{"compound": "CdHg2SeTe2", "space_group": "Cmc21", "system": "(010) surface, 7.8 Å film", "method": "r2SCAN", "average nearest-neighbor distance [angstrom]": 2.678, "distance between the top and bottom atomic planes of the slab [angstrom]": 5.799, "shortest nearest-neighbor distance [angstrom]": 2.552}
{"compound": "CaScPt2Al", "space_group": "I-4m2", "system": "(100) face, 12.5 Å thick film", "method": "r2SCAN", "average nearest-neighbor distance [angstrom]": 2.657, "distance between the top and bottom atomic planes of the slab [angstrom]": 10.72, "shortest nearest-neighbor distance [angstrom]": 2.456}
{"compound": "SnSe5", "space_group": "C2/m", "system": "two-dimensional (2D) nanosheet, 2L", "method": "HSE06+D3", "average nearest-neighbor distance [angstrom]": 2.646, "vertical height h between the lowest and highest atoms [angstrom]": 9.429, "average spacing between neighboring layers [angstrom]": 6.297}
{"compound": "RbMgCrF6", "space_group": "P312", "system": "(11-20) surface, 5.2 Å film", "method": "HSE06", "average nearest-neighbor distance [angstrom]": 1.932, "distance between the top and bottom atomic planes of the slab [angstrom]": 4.610, "shortest nearest-neighbor distance [angstrom]": 1.802}
{"compound": "V2MoO6", "space_group": "P42/mnm", "system": "(001) face, 4.1 Å thick film", "method": "r2SCAN", "average nearest-neighbor distance [angstrom]": 1.831, "distance between the top and bottom atomic planes of the slab [angstrom]": 2.684, "shortest nearest-neighbor distance [angstrom]": 1.812}
{"compound": "Pu2Ni2In", "space_group": "P4/mbm", "system": "(100) face, 10.6 Å thick film", "method": "PBEsol", "remark": "not the ground state", "average nearest-neighbor distance [angstrom]": 2.602, "distance between the top and bottom atomic planes of the slab [angstrom]": 9.354, "shortest nearest-neighbor distance [angstrom]": 2.421}
{"compound": "MgLaGa2Al", "space_group": "I-4m2", "system": "(100) surface, 4.3 Å film", "method": "r2SCAN", "average nearest-neighbor distance [angstrom]": 2.694, "distance between the top and bottom atomic planes of the slab [angstrom]": 3.442, "shortest nearest-neighbor distance [angstrom]": 2.531}
{"compound": "Sc3GeN", "space_group": "P4/mbm", "system": "(100) surface, 12.2 Å film", "method": "r2SCAN", "average nearest-neighbor distance [angstrom]": 2.291, "distance between the top and bottom atomic planes of the slab [angstrom]": 11.52, "shortest nearest-neighbor distance [angstrom]": 2.045}
{"compound": "AgCuO2", "space_group": "P21/c", "system": "(010) face, 8.2 Å thick film", "method": "r2SCAN", "average nearest-neighbor distance [angstrom]": 1.891, "distance between the top and bottom atomic planes of the slab [angstrom]": 7.516, "shortest nearest-neighbor distance [angstrom]": 1.747}
{"compound": "Ru2PtAl3", "space_group": "Cmmm", "system": "(100) face, 8.4 Å thick film", "method": "r2SCAN", "average nearest-neighbor distance [angstrom]": 2.562, "distance between the top and bottom atomic planes of the slab [angstrom]": 6.356, "shortest nearest-neighbor distance [angstrom]": 2.547}
{"compound": "TiSi2-type TiGe2", "system": "(010) face, 6.4 Å thick film", "method": "r2SCAN", "average nearest-neighbor distance [angstrom]": 2.598, "distance between the top and bottom atomic planes of the slab [angstrom]": 5.455, "shortest nearest-neighbor distance [angstrom]": 2.534}
{"compound": "Fe4ZnGa", "space_group": "C2/m", "system": "(100) face, 14.0 Å thick film", "method": "PBEsol", "average nearest-neighbor distance [angstrom]": 2.401, "distance between the top and bottom atomic planes of the slab [angstrom]": 12.29, "shortest nearest-neighbor distance [angstrom]": 2.307}